[LDA] Sr2STe [R-3m]: calculated smallest direct gap = 2.102 eV
[M08-HX] Sr3Sc2O5S [P4/mmm, tetragonal]: calculated smallest direct gap = 6.912 eV
[rSCAN] Pb3Zn2S5 [R-3m, rhombohedral]: calculated smallest direct gap = 1.069 eV
[HSE06] MgTlF3 fluoroperovskite, under 4 GPa pressure: calculated smallest direct gap = 5.326 eV